4H-Ag in P63/mmc, +1.5% shear strain between [1-100] and [11-20] | BEEF-vdW | N(E) within ~0.2 eV of E$_F$: 0.283 states/eV per atom | mean Fermi velocity ⟨v$_F$⟩: 13.93 10⁵ m/s | E$_{strain}$: 0.163 meV/atom | shearing stress: 0.252 GPa
YZn$_2$Al in Cmcm | PET-OMAD-S (machine-learned potential) | G$_H$: 45.30 GPa | E$_{Hill}$: 113.5 GPa | Voigt-Reuss-Hill Poisson ratio ν$_{VRH}$: 0.253 | speed of sound (longitudinal, polycrystalline): 4.915 km/s | isotropic aggregate V$_S$: 2.826 km/s | elastic Debye temperature θ$_D$: 356.2 K
Bi2RuTiO6 in C2/m | DFT-LDA | theoretical E$_g$: 0.00 eV
Nb15Sn in Pm-3m | DFT (PBEsol) | formation enthalpy: -0.04 eV per atom